Task: estimate the PBE0-D3(BJ)//ωB97X-D3(BJ) result for gaseous MoHF3 (name: trifluorohydridomolybdenum) (remark: the singlet is spin-contaminated, so the true gap is probably about twice this).
Answer: electronic energy of the singlet relative to the triplet 0.42 eV

Q: What does RPBE at r2SCAN's lattice give for the hydrogen-gallium pair (H_i–Ga_Si) in 4H-SiC (4H polytype, charge 0, C1 symmetry, local vibrational mode: the highest of 3, mainly a stretch of C-H) (remark: rough, as the stretch pulls hard on its neighbours)?
A: The harmonic wavenumber is 2834 cm-1.

Q: What does r2SCAN+rVV10 give for a surface Hf atom (bonded to 6 O, and to As of the adsorbate; 1.9 Å below the adsorbate-free surface's top heavy atom) beside intact adsorbed AsH3 on hydroxylated monoclinic HfO2(-111) surface (2.3 terminal OH/nm², 2.3 bridging OH/nm²) (coverage = 0.76/nm2)?
A: The shortest bond length Hf-O is 2.02 Å, the longest bond length Hf-O is 2.24 Å and the bond length Hf-As (to the adsorbate) is 2.99 Å.

Task: estimate the LAK on r2SCAN geometries result for an O atom (bonded to 2 In and 1 Ga; 1.80 Å from the defect) at interstitial H (charge +1; as a hydroxyl; nearest metals Zn at 2.4 Å, In at 2.5 Å, In at 2.7 Å, Ga at 3.0 Å and In at 3.0 Å) in amorphous In-Ga-Zn-O (In:Ga:Zn = 3:1:2) (remark: such values missed their lab check; a learned potential made the glass).
Answer: quadrupole coupling C_Q of ¹⁷O 3.50 MHz